DFT results

Formula & Space group & System & Functional & Remark & Result \\
\hline
hexagonal Nb2SiSe2(0001) slab & P63/mmc & - & DFT-r2SCAN & - & work function 5.43 eV \\
LaMgNTe & R3m & (11-20) surface & DFT-r2SCAN & on (11−20), next to La, Mg and N & energy of H2's fragments side by side in r2SCAN -0.69 eV \\
monoclinic TiWN4H2 & Pm & - & r2SCAN+rVV10 & - & formation energy -0.68 eV/atom \\
tetragonal LiBaN(102) slab & P42/mmc & - & DFT-r2SCAN & perhaps lowered by a distortion & surface energy 0.55 J/m2 \\